Computed values

Task: estimate the r2SCAN with HSE06 band edges result for Zr-site Nb in Zr2N2Se (space group P6_3/mmc).
Answer: transition level above valence band (+1/0) 1.14 eV and transition level below conduction band (+1/0) 0.01 eV